{"compound": "BiThNSe2", "space_group": "P4/nmm", "method": "r2SCAN+rVV10 shifted to the HSE06 gap", "n∞": 4.02, "ε∞": 16.2, "index of refraction n for 589 nm light": 3.43, "Δn (long-wavelength limit)": 1.089, "birefringence at 589 nm": 0.119, "threshold energy for direct absorption of 1 per micrometer [eV]": 1.03}
{"compound": "Pb2Bi2Te4S", "space_group": "P-3m1", "method": "r2SCAN+rVV10 shifted to the HSE06 gap", "n∞": 4.56, "ε∞": 20.8, "index of refraction n for 589 nm light": 6.88, "Δn (long-wavelength limit)": 0.139, "birefringence at 589 nm": 0.497, "threshold energy for direct absorption of 1 per micrometer [eV]": 1.34}
{"compound": "orthorhombic C₇H₃N₃O₄", "space_group": "No. 60", "method": "r2SCAN+rVV10 shifted to the HSE06 gap", "n∞": 1.90, "ε∞": 3.61, "index of refraction n for 589 nm light": 1.99, "Δn (long-wavelength limit)": 0.549, "birefringence at 589 nm": 0.632, "Abbe coefficient": 13}
{"compound": "rhombohedral RbPmSe₂", "space_group": "No. 166", "method": "r2SCAN+rVV10 shifted to the HSE06 gap", "n∞": 2.27, "ε∞": 5.16, "index of refraction n for 589 nm light": 2.43, "Δn (long-wavelength limit)": 0.121, "birefringence at 589 nm": 0.169, "Abbe coefficient": 10}
{"compound": "C20H20CuN10O8", "space_group": "P-1", "method": "r2SCAN+rVV10 shifted to the HSE06 gap", "n∞": 1.72, "ε∞": 2.96, "index of refraction n for 589 nm light": 1.75, "Δn (long-wavelength limit)": 0.377, "birefringence at 589 nm": 0.409, "Abbe coefficient": 31}
{"compound": "RbCdIrCl6", "space_group": "P312", "method": "r2SCAN+rVV10 shifted to the HSE06 gap", "n∞": 1.79, "ε∞": 3.20, "index of refraction n for 589 nm light": 1.83, "Δn (long-wavelength limit)": 0.039, "birefringence at 589 nm": 0.046, "Abbe coefficient": 30}
{"compound": "monoclinic K₅NpO₆", "space_group": "No. 12", "method": "r2SCAN shifted to the HSE06 gap", "n∞": 1.79, "ε∞": 3.21, "index of refraction n for 589 nm light": 1.84, "Δn (long-wavelength limit)": 0.013, "birefringence at 589 nm": 0.015, "Abbe coefficient": 23}
{"compound": "Li2NpPuS4", "space_group": "P2/m", "method": "r2SCAN shifted to the HSE06 gap", "n∞": 2.75, "ε∞": 7.55, "index of refraction n for 589 nm light": 2.53, "Δn (long-wavelength limit)": 0.575, "birefringence at 589 nm": 0.528, "threshold energy for direct absorption of 1 per micrometer [eV]": 1.22}